DFT results

At the HSE06 hybrid DFT level, rubidium gold fluoride (RbAuF6) (R-3m) (on the lattice of CsAuF6) shows a lowest zone-center optical phonon frequency (negative if imaginary) of 15.26 1/cm. At the GGA-PBEsol level, calcium magnesium sulfide (Ca2MgS3) (P-3m1) shows a lowest zone-center optical phonon frequency (negative if imaginary) of 128.2 1/cm, a relative permittivity εr (electronic contribution, averaged over directions) of 5.366, a lattice thermal conductivity (κxx + κyy + κzz)/3 at room temperature of 10.67 W/m-K, a lattice thermal conductivity perpendicular to the c axis at room temperature of 10.11 W/m-K, a lattice contribution to the c-axis thermal conductivity at room temperature of 11.79 W/m-K and an isotropic average of the lattice thermal conductivity tensor at room temperature in the absence of isotopic disorder of 11.08 W/m-K. According to HSE06 hybrid DFT, intermetallic Mn2Fe2PdPt (P2/m) (remark: not the ground state) has a lowest zone-center optical phonon frequency (negative if imaginary) of 80.70 1/cm. At the GGA-PBEsol level, lanthanum gallium germanide (LaGa2Ge2) (I4/mmm) shows a lowest zone-center optical phonon frequency (negative if imaginary) of 58.26 1/cm. At the GGA-PBEsol level, Ru5Ge (P2/m) (+2% uniaxial strain along [010], other dimensions held) (remark: doubtful: it relaxed to a cell whose proportions differ from the given one's by over 8%) shows a lowest zone-center optical phonon frequency (negative if imaginary) of 49.15 1/cm. At the PET-OMAD-S (machine-learned potential) level, Ag2CdGeTe2Se2 (C2) (-1.5% biaxial strain in the (100) plane) shows a lowest zone-center optical phonon frequency (negative if imaginary) of 25.62 1/cm. At the r2SCAN meta-GGA level, YZrBi (I4/mmm) (on the lattice of ScZrBi) shows a lowest zone-center optical phonon frequency (negative if imaginary) of 66.91 1/cm. At the GGA-PBEsol level, Ti2IrGe5 (C222) shows a lowest zone-center optical phonon frequency (negative if imaginary) of 55.74 1/cm. According to SevenNet-0 (machine-learned potential), vanadium niobium tungsten carbide (VNbW2C2) (Pm) has a lowest zone-center optical phonon frequency (negative if imaginary) of 106.0 1/cm. At the PBE0 level, strontium magnesium hydride (SrMg2H6) (P4/mmm) shows a lowest zone-center optical phonon frequency (negative if imaginary) of 164.4 1/cm. At the HSE06 hybrid DFT level, Pb4SeS2Te (Pmmm) shows a lowest zone-center optical phonon frequency (negative if imaginary) of -77.61 1/cm. At the rVV10 level, titanium tin tantalum sulfide (TiSnTaS6) (P3m1) shows a lowest zone-center optical phonon frequency (negative if imaginary) of 22.93 1/cm. At the HSE06 hybrid DFT level, intermetallic NbAl2 (Cmmm) shows a lowest zone-center optical phonon frequency (negative if imaginary) of 182.8 1/cm. At the GGA-PBEsol level, silver tantalum selenide (AgTaSe3) (Cmcm) shows a lowest zone-center optical phonon frequency (negative if imaginary) of 24.14 1/cm. According to DFT-LDA, platinum gallium germanide (PtGaGe) (F-43m) has a lowest zone-center optical phonon frequency (negative if imaginary) of 167.2 1/cm. According to GGA-PBEsol, RbPtO6Br (P312) (on the lattice of RbPtO6I) has a lowest zone-center optical phonon frequency (negative if imaginary) of 60.36 1/cm. According to r2SCAN meta-GGA, cubic TiS2 (Fd-3m) (+2.25% shear strain between [110] and [001]) has a lowest zone-center optical phonon frequency (negative if imaginary) of -59.75 1/cm. According to PET-OMAD-S (machine-learned potential), lithium iridium telluride (LiIrTe2) (P-3m1) has a lowest zone-center optical phonon frequency (negative if imaginary) of 145.7 1/cm. At the GGA-PBEsol level, intermetallic IrIn2 (C2/m) (+3% biaxial strain in the (001) plane) shows a lowest zone-center optical phonon frequency (negative if imaginary) of 87.34 1/cm. According to GGA-PBEsol, W2AlC (P63/mmc) has a lowest zone-center optical phonon frequency (negative if imaginary) of 55.33 1/cm. At the HSEsol level, omega-phase Ti (+0.75% uniaxial strain along [0001]) shows a lowest zone-center optical phonon frequency (negative if imaginary) of 140.5 1/cm. According to GGA-PBEsol, Ca3AsBr3 (Pm-3m) has a lowest zone-center optical phonon frequency (negative if imaginary) of 38.14 1/cm, a lattice thermal conductivity (κxx + κyy + κzz)/3 at room temperature of 2.149 W/m-K and an isotropic average of the lattice thermal conductivity tensor at room temperature in the absence of isotopic disorder of 2.169 W/m-K. At the DFT-LDA level, O1-NiO2 (P-3m1) (+4.5% shear strain between [11-20] and [0001]) (remark: doubtful: it relaxed to a cell whose proportions differ from the given one's by over 8%) shows a lowest zone-center optical phonon frequency (negative if imaginary) of 518.0 1/cm. According to r2SCAN meta-GGA, intermetallic Pd2CuSn4 (R-3m) (at 2 GPa) has a lowest zone-center optical phonon frequency (negative if imaginary) of 53.62 1/cm.